DFT results

Within rev-vdW-DF2, the surface step SiF* + H* → HF* + Si* over Co/Si-terminated CoSi2(110) is found to have a length of the breaking F-Si bond in the transition state of 1.95 Å, a F-H separation at the saddle point for the nascent bond of 1.13 Å, a ν_imag of the transition state (magnitude, slab frozen) of 916 cm⁻¹, a net Bader charge on the adsorbate in the activated complex of 0.23 e and an E_ZPE(TS) − E_ZPE(IS) of -0.09 eV.